First-principles data

LDA run on As5BGa3In (#8) (remark: doubtful: it includes the strain energy of another functional's geometry) finished: ΔE_f = -0.2 eV atom⁻¹
SevenNet-l3i5 (machine-learned potential) run on LaLuS2 (#166) finished: ΔE_f = -2.0 eV atom⁻¹
GGA-PBEsol run on Br4Cs2Fr3H (#12) finished: ΔE_f = -1.5 eV atom⁻¹
PBEsol+D3(BJ) run on Ca3BPO3 (P63/mmc) finished: ΔE_f = -2.6 eV atom⁻¹